Calculated properties

- diffusion of the pair of substitutional Pt and a vacancy on Ni sites along the Σ5 (310)[001] symmetric tilt grain boundary in CsCl-type NiAl: RPBE (remark: not checked against measurements) segregation energy from the same defect in bulk NiAl (negative if bound) -0.46 eV
- diffusion of the interstitial B along the coincidence interface of NiAl(110) with O-terminated α-quartz SiO2(0001), matched at 15:8 surface cells, rotated by 30°, SiO2 strained by 2.9% and 0.8%: r2SCAN (remark: this method missed its lab check; an idealized interface; some host atoms leave their sites in the lowest form) segregation energy from the same defect in bulk NiAl (negative if bound) -3.45 eV